DFT results

Compound & Space group & Method & ρ$_{0λ}$ along c [10⁻¹⁶ Ω m²] \\
\hline
Hf2Ir & I4/mcm & PBEsol & 14.33 \\